Simulation summary

| crystal | space group | method | remark | ΔHf [eV/atom] |
|---|---|---|---|---|
| MgLaAg2 | R-3m, No. 166 | r2SCAN+SOC | - | -0.3 |
| SrLaPt2Ga2 | P-3m1, No. 164 | r2SCAN+SOC | - | -1.0 |
| Ti2SSe3 | P-3m1, No. 164 | r²SCAN | doubtful: it includes the strain energy of another functional's geometry | -1.4 |
| YTl2BiS4 | P2/m, No. 10 | PBEsol | - | -1.0 |
| Ga3Al4P7 | R3m, No. 160 | r²SCAN | - | -0.7 |
| MgPbTi2O6 | Pmm2, No. 25 | LAK | doubtful: it includes the strain energy of another functional's geometry | -2.9 |
| CaMg3P2N6 | P1 | PET-OMat-S (machine-learned potential) | - | -1.0 |
| MgTi2O4 | Cmcm | LDA | doubtful: it includes the strain energy of another functional's geometry | -3.3 |
| NaLaSe2 | R-3m, No. 166 | PBEsol | - | -1.7 |
| BaAuSi | P63/mmc | PET-OMat-S (machine-learned potential) | - | -0.6 |
| Zr3PtSe8 | P-3m1, No. 164 | HSE06+D3(BJ) | - | -1.3 |
| AgNi3Al4 | Cmmm | r2SCAN-L | - | -0.5 |
| RbLiCdS2 | I-4m2 | PBEsol+D3(BJ) | doubtful: it includes the strain energy of another functional's geometry | -1.2 |
| RuCu2Ag | F-43m, No. 216 | HSE06 | - | 0.5 |
| Ta3TiC4 | Pmmm, No. 47 | HSE06 | - | -0.9 |
| Ba3GeO | Pm-3m, No. 221 | revTPSS | - | -1.4 |
| CaLa2PtO | P4/mmm, No. 123 | r²SCAN | - | -1.6 |
| Ga4Al3Sb4As3 | R3m, No. 160 | r²SCAN | - | -0.3 |
| YNi4Si | Cmmm, No. 65 | LDA | - | -0.7 |
| Ca4Zn | I4/m, No. 87 | HSE06 | - | -0.1 |
| InGaB2As4 | Amm2, No. 38 | PET-MAD-S 1.6 (machine-learned potential) | - | 0.0 |
| MnPt5 | Cmmm | PBEsol | - | -0.2 |
| Lu2InSe | R-3m, No. 166 | r2SCAN+SOC | - | -1.1 |
| BaSr | Cmmm, No. 65 | PBEsol | - | 0.0 |
| ZnAgRhH6 | F-43m | PET-OMAD-S (machine-learned potential) | - | 0.0 |
| Fr2AgInCl6 | Fm-3m, No. 225 | PBEsol+SOC | doubtful: it includes the strain energy of another functional's geometry | -1.4 |
| Mg2Cd5S7 | R3m, No. 160 | vdW-DF-cx | doubtful: it includes the strain energy of another functional's geometry | -0.9 |
| LaCuSe2 | R-3m, No. 166 | optPBE-vdW | - | -1.2 |
| Hf4PdCu | P4/mmm, No. 123 | HSE06 | - | -0.4 |
| SrBaPCl | P3m1 | r²SCAN | - | -1.9 |
| CdZnGe2Bi4 | I-4, No. 82 | HSE06 | - | 0.1 |
| Ti3Co2Cu | P-3m1, No. 164 | PET-OMat-S (machine-learned potential) | - | -0.3 |